Calculations on atomic chlorine adsorbed as a layer on Rh(211) (supercell area of 1.07 nm²) with rev-vdW-DF2 (remark: the surface itself rearranges) yield a work function at a coverage of 15.0 per nm² of 6.77 eV and a Δq_Bader per adsorbate (mean, negative for electron gain) at 15.0 nm⁻² of -0.28 e.
With r²SCAN+rVV10, we obtain for lutetium-doped wurtzite AlN (33.3% of cation sites) ((0001) growth plane, +3% biaxial strain, disorder represented by a single quasi-random Al₃₂Lu₁₆N₄₈ supercell) (remark: this method missed its lab check) a k_t² of 26.9 %.
With ωB97M-V//ωB97X-D3(BJ), we obtain for ZrF₂(OH)⁺ formation from gaseous ZrF₃(OH)⁺ by neutral loss of F (remark: not checked against measurements) a dissociation energy (T = 0 K) of 2.23 eV.
With RPBE on r²SCAN geometries, we obtain for Al substituting for Mo at the unstable stacking fault for 1/2[11̄1] slip on (110) in Mo (molybdenum) [#229] (remark: not checked against measurements) a ΔE_seg (site adjacent to the fault plane, nearest position, negative = segregation favored) of -0.345 eV.
Calculations on the insertion reaction NbCl₅ + SiCl₂ → Nb(SiCl₃)Cl₄ in the gas phase with ωB97M-V//ωB97X-D3(BJ) (remark: this method missed its lab check on transition metals' reaction enthalpies) yield an enthalpy change of the reaction at 298 K of -135.0 kJ mol⁻¹, a Gibbs free energy of reaction at 100 °C and 1 bar of -70.4 kJ mol⁻¹, a Gibbs free energy of reaction at 200 °C and 1 bar of -52.4 kJ mol⁻¹, a Gibbs free energy of reaction at 300 °C and 1 bar of -34.5 kJ mol⁻¹ and a Gibbs free energy of reaction at 400 °C and 1 bar of -16.6 kJ mol⁻¹.
With LAK + Boltzmann transport with a constant mean free path, we obtain for K₂Ni₁₂As₇ [#174] (cell and coordinates from the r²SCAN meta-GGA) (remark: not checked against measurements) a Δρ⊥/ρ0 (orbital, averaged over three axes, Bλ = 100 T·nm) of 2.6 %, a Δρ⊥/ρ0 (orbital, averaged over three axes, Bλ = 1000 T·nm) of 78 %, a longitudinal orbital MR ratio [ρ(B) − ρ(0)]/ρ(0) at Bℓ = 100 T nm, three-axis mean of 1.3 % and a longitudinal orbital MR ratio [ρ(B) − ρ(0)]/ρ(0) at Bℓ = 1000 T nm, three-axis mean of 27 %.
Calculations on gaseous InHMe2 (name: hydridodimethylindium) with ωB97M-V//ωB97X-D3(BJ) yield a contribution of indium 5p atomic orbitals to the molecular orbital holding the excess electron in the relaxed anion of 60 %, a contribution of indium 5s atomic orbitals to the molecular orbital holding the excess electron in the relaxed anion of 16 %, a contribution of hydrogen 1s atomic orbitals to the molecular orbital holding the excess electron in the relaxed anion of 7 %, a contribution of carbon 2p atomic orbitals to the molecular orbital holding the excess electron in the relaxed anion of 6 %, a proportion of the added electron's orbital lying outside the occupied shells of the free atoms at the optimized anion geometry of 7 % and an rms radius of the added electron's orbital at the anion equilibrium geometry of 2.3 Å.
Calculations on CH3N(CH3)CH2CN(CH3)CH3 adsorbed on Ni(111) with rev-vdW-DF2 yield a d(N_ads–Ni_surf), shortest of 2.01 Å, a d(C_ads–Ni_surf), shortest of 1.91 Å, a longest C–N bond in the adsorbed species of 1.49 Å and a d(C–C) in the adsorbate of 1.52 Å.
Calculations on a free-standing (101) film of 2 cation layers cut from rutile (P42/mnm) GeO2 (bare) with one-shot HSE06 on r²SCAN+rVV10 orbitals and geometries (remark: not checked against measurements; the film left that phase as it relaxed, and what it became depends on the search) yield a surface excess energy per unit area relative to the parent crystal, averaged over both sides of 0.923 J m⁻² and a relative energy E_rel (bulk P42/mnm rutile = 0) of 667.1 meV per cation.
Calculations on a C atom (bonded to H, O and 2 C) of intact adsorbed iPrOH on clean NiAl(110) slab (θ = 1.08 nm⁻²) with r²SCAN ΔSCF on r²SCAN+rVV10 geometries (remark: its lab check passed, but had no case like this; the hole is probably overscreened in this small cell) yield a BE(C 1s) relative to the Fermi edge with single-line experimental calibration of 286.93 eV.
Calculations on F in place of O at the 180° domain wall on (010) in polar orthorhombic (Pca21) Hf0.5Zr0.5O2 (with the tetragonal pattern reversed and the polar layers in register, which is locally Pbca, cations ordered in planes that alternate along c, charge +1, defect at (0.25, 0.25, 0.25) of the non-polar parent's cell, 4-fold O site, one defect per 53 Å² of wall) with PBEsol on r²SCAN+rVV10 geometries (remark: not checked against measurements; uncorrected for its images' field, which can attract the wall) yield a binding energy between defect and domain wall, Eb > 0 for attraction of 0.001 eV and an absolute difference in defect energy between the two domains of 0.009 eV.
Calculations on the Li interstitial (Liᵢ) in 3C-carborundum (growth conditions chosen to minimise the dopant's formation energy, Li chemical potential -0.17 eV referenced to the element) with r²SCAN with HSE06 band edges (remark: a lower state may be missing; not checked against measurements) yield a defect formation energy at the valence band maximum (q = +1) of -0.25 eV and a formation energy with the Fermi level at midgap of 0.87 eV.
Calculations on a Ga atom (bonded to 5 O; 1.96 Å from the defect) at an O vacancy (charge +2; the missing O was bonded to 2 Ga and 1 Zn; nearest metals Ga at 2.0 Å, Zn at 2.4 Å, Ga at 2.9 Å, Ga at 3.0 Å and Ga at 3.1 Å) in amorphous Ga-Zn oxide (Ga:Zn = 5:1) with DFT-r2SCAN (remark: not checked against measurements; a learned potential made the glass; includes a lasting rearrangement of the glass; without the cell's charged background, about 0.2 eV higher per unit of positive charge; with the core hole its sign may differ) yield an initial-state Ga 1s core-level binding energy shift relative to the Ga average in the defect-free film of 0.41 eV and a Ga 1s binding energy shift without final-state effects, relative to the same atom in the absence of the defect of 0.40 eV.
With PBEsol ΔSCF on r²SCAN+rVV10 geometries, we obtain for a Mg atom (in C5H5Mg; bonded to 5 C, and to 2 O of the surface) of the adsorbed product of the step O-H* + MgCp2 → O-Mg(C5H5)* + CpH on α-cristobalite SiO2(101) with 4.9 single silanols per nm² (coverage 0.61 per nm²) (remark: its lab check passed, but had no case like this; its calibration, in a metal, may not carry over; the product may have lower forms) a Mg 2p3/2 BE (vs. E_vac of the adsorbate-free surface, one-point calibration to experiment) of 56.31 eV.
With BEEF-vdW on rescaled rev-vdW-DF2 geometries, we obtain for F in place of one Ti atom 4.2 Å below the TiN(100) surface (fluorine relaxes away from the ideal site) (remark: the same calculation in rev-vdW-DF2 missed its lab check on pure metals; run without spin, though it may be magnetic) a substitution energy of F for Ti (F referenced to gas-phase HF minus ½ H₂, Ti to solid Ti) of 5.98 eV.
Calculations on Se-substitutional Te in freestanding ML 2H-WSe₂ with DFT-HSE06 (remark: not checked against measurements) yield a ΔHf for q = 0 with solid Te and solid Se as reservoirs of 0.85 eV.